Simulation summary

Formula, Space group, System, Functional, Result
LiNb2S4, Pnnm, -, r²SCAN+rVV10, bulk modulus 64 GPa
NaLiAc2O2Te2, P4/nmm, -, r²SCAN+rVV10, shear modulus 32 GPa; Young's modulus 80 GPa
Sr6Pb12(OH)4S15Br2, Cm, -, vdW-DF3-opt2, theoretical band gap 1.0 eV
MnHfTi4O12, Cmmm, -, r²SCAN+U, net magnetic moment 0.0 μB per atom
Sr4Ti3GeO12, Im-3m, (100) surface plane, r²SCAN, surface energy 1.6 J/m²
Fe3CuAl4, P1, -, r²SCAN, shear modulus 51 GPa; Young's modulus 134 GPa
MgBeHfO4, Pnma, -, r²SCAN, formation energy -3.2 eV per atom
BaWO4-II, -, -, derived from a search for surface states (r²SCAN), share of the crystal's semilocal gap that the face keeps 98 %
RbHf6N7, P3m1, -, r²SCAN, net magnetic moment 0.0 μB per atom
Li7Hf14N18, P-31m, (0001) surface, r²SCAN, adsorption energy of CO by r2SCAN -0.43 eV
Ni3Ru2Al6, Immm, "(011) surface plane, spin-restricted", DFT-LDA, surface energy 2.2 J/m²
Hg3O2F2, P42/mbc, -, r²SCAN, formation energy -0.8 eV per atom